HSE06 run on ordered Ba0.5Ca0.5CdAg (P-3m1), using the BaCaAu2Ag2 cell parameters finished: calculated band gap = 0.00 eV
HSE06 run on Ba2LaTaO6 (R-3), -1% equibiaxial strain in (0001) finished: calculated smallest direct gap = 4.976 eV